Calculated properties

Crystal; Symmetry; Functional; n; Birefringence Δn
Ca2TiSiO6; P21/c; r²SCAN, of the electrons alone, at long wavelengths; 2.148; 0.008
NaCdP; P4/nmm; r²SCAN, of the electrons alone, at long wavelengths; 2.973; 0.533
AcInSe2; R-3m; r²SCAN, of the electrons alone; 2.676; 0.046
Lu2MoO6; C2/c; r²SCAN, of the electrons alone, at long wavelengths; 2.144; 0.088
Tl2HfF6; Fm-3m; r²SCAN, of the electrons alone, at long wavelengths; 1.633; 0.000
Sr3O(O2)2; C2/m; r²SCAN, of the electrons alone, at long wavelengths; 1.799; 0.074
Ba5Hf5Ge2S19; P21; r²SCAN, of the electrons alone, at long wavelengths; 2.723; 0.041